According to r2SCAN shifted to the HSE06 gap, Ba4PbZr3O12 (space group Im-3m) has a direct absorption onset at α = 10 μm⁻¹ of 4.99 eV, an α at 589 nm (direct transitions only) of 0.00 per μm and an ideal PCE at 0.5 μm absorber thickness (direct transitions only) of 0.0 %.
According to r2SCAN shifted to the HSE06 gap, Ca3CdF8 (space group Pm-3m) has a direct absorption onset at α = 10 μm⁻¹ of 8.39 eV, an α at 589 nm (direct transitions only) of 0.00 per μm and an ideal PCE at 0.5 μm absorber thickness (direct transitions only) of 0.0 %.